Simulation summary

r2SCAN with HSE06 band edges predicts that the point defect Si(P) in CoP2 (space group P2_1/c, no. 14) (site 4e at 0.34 0.63 0.13, in the growth that favours it most) has an energy of defect formation with the Fermi level at the gap centre of 0.91 eV. DFT-HSE06 predicts that the (110) GaScAg2Se4 surface (space group I-4, no. 82) (outermost layer Se, subsurface AgSc, from the bulk band edges) has an electron affinity (EA) of 4.81 eV. DFT-HSE06 gives the Mg(In)-Si(In) associate in bixbyite In2O3 (space group Ia-3, no. 206) a binding energy E_b for E_F = E_v + E_g/2 (positive means attraction) of 0.45 eV, a binding energy E_b for n-type limit, E_F = E_c (positive means attraction) of 0.45 eV and a binding energy E_b for neutral pair from neutral constituents (positive means attraction) of 2.29 eV. DFT-r2SCAN gives Fe as a dilute alloying solute in D022 Al3Ti (space group I4/mmm, no. 139) (remark: it replaces Ti; with a chemical potential of -1.72 eV for the replaced atom) an impurity solution energy relative to its pure element of -0.29 eV. r2SCAN+rVV10 gives the (0001) surface of CaMg2Sb2 (space group P-3m1) (ending in Mg over Sb, from the bulk band edges) an ionization potential (IP) of 3.79 eV. DFT-r2SCAN gives Si as a dilute alloying solute in L10 PdFe (remark: it replaces Fe) a dissolution enthalpy under solute-saturated conditions of 0.71 eV and a misfit volume ΔV of 0.5 Å³ per solute atom. DFT-r2SCAN gives MoFeP (space group Pnma) a formation energy from the elements of -0.46 eV per atom. DD-RSH-CAM predicts that Zn on Al's site in wurtzite AlN (space group P63mc) (remark: further charges may be stable) has a donor level (+1/0) above E_v of 0.67 eV, a donor level (+1/0) below E_c of 5.80 eV, an acceptor level (0/-1) above E_v of 1.56 eV and an acceptor level (0/-1) below E_c of 4.91 eV. In experiments on AlN (wurtzite, P63mc), the defect level above the valence band is 740 meV (film, for Zn, acceptor, photoluminescence). DFT-HSE06 predicts that the (100) surface of RbLi6(BO3)2F (space group Pnma) (ending in Li4O2 over F, from the bulk band edges) has an electron affinity (EA) of -0.63 eV. r2SCAN with HSE06 band edges predicts that La on Ba's site in BaSb2O6 (space group P-31m) (remark: further charges may be stable) has a N_unpaired (q = +1) of 0.00 and a N_unpaired (q = 0) of 1. DD-RSH-CAM predicts that the point defect O(i) in X1-Lu2SiO5 (remark: further charges may be stable) has a transition level (0/-2) above E_v of 3.81 eV and a transition level (0/-2) below E_c of 4.19 eV. DFT-r2SCAN predicts that the (211) Cu7LaO12 surface (space group Im-3, no. 204) (outermost layer O, subsurface O and O, from the bulk band edges) has an ionization potential (IP) of 7.21 eV. DFT-r2SCAN predicts that the (10-10) LiMgN2H18B3 surface (space group P6_3/m, no. 176) (outermost layer 2 H, subsurface H) has a scalar surface stress ½ Tr f (positive if tensile) of 0.2 N/m. DFT-r2SCAN gives NiVP (space group Pnma, no. 62) a magnetic moment per atom of 0.00 Bohr magnetons per atom. DFT-r2SCAN gives Cl on O's site next to Y on Al's site in alpha-Al2O3 (space group R-3c) a metastable donor level (+1/0) above E_v of 7.18 eV. r2SCAN with HSE06 band edges gives the point defect Si(i) in SrSiN2 (space group P2_1/c, no. 14) (remark: further charges may be stable) a transition level (+4/+2) above E_v of 0.69 eV, a transition level (+4/+2) below E_c of 3.38 eV, a double donor level (+2/+1) above E_v of 1.94 eV, a double donor level (+2/+1) below E_c of 2.13 eV, a donor level (+1/0) above E_v of 2.54 eV and a donor level (+1/0) below E_c of 1.53 eV. r2SCAN+rVV10 gives ScBa3Te5 (space group P6_3/mcm, no. 193) a minimum Sc–Te interatomic distance of 2.96 Å, a minimum Ba–Te interatomic distance of 3.43 Å and a closest Te–Te contact distance of 3.46 Å. r2SCAN+U gives VMnCuO4 (space group Cmcm, no. 63) a minimum V–O interatomic distance of 1.71 Å, a minimum Cu–O interatomic distance of 1.90 Å and a minimum Mn–O interatomic distance of 2.16 Å. r2SCAN with HSE06 band edges predicts that interstitial H in InGa3O6 (space group Cm) (in the growth that favours it most) (remark: The perfect crystal gains by a distortion that a defect or a carrier set off in another calculation, so it is probably unstable at 0 K, and these numbers are for the undistorted form) has a defect formation energy at the valence band maximum (q = +1) of -2.15 eV and a defect formation energy at the valence band maximum (q = 0) of 1.18 eV. DFT-r2SCAN gives a (001) slab of telluropalladinite (Pd9Te4) (outermost layer Pd, subsurface Pd and Pd) a scalar surface stress ½ Tr f (positive if tensile) of -0.4 N/m. DFT-r2SCAN gives the (111) Cu2LiSi surface (space group Fm-3m, no. 225) (outermost layer Cu, subsurface Si) a WF of 4.38 eV. r2SCAN+rVV10 gives the (001) vulcanite CuTe surface (outermost layer Te, subsurface Cu) a WF of 4.66 eV. r2SCAN+rVV10 gives MnSe2 (space group P-3m1, no. 164) a monolayer thickness between outermost atomic centers of 2.80 Å, a relaxation strain of the exfoliated layer of -1.2 %, a layer-to-layer distance in the crystal of 5.64 Å and a shortest interlayer contact of 3.53 Å. r2SCAN with HSE06 band edges predicts that O vacancy in DyMoO4Cl (space group C2/m) (site 4i at 0.46 0 0.2) (remark: further charges may be stable) has a N_unpaired (q = +2) of 0.00, a N_unpaired (q = +1) of 1 and a N_unpaired (q = 0) of 0.00.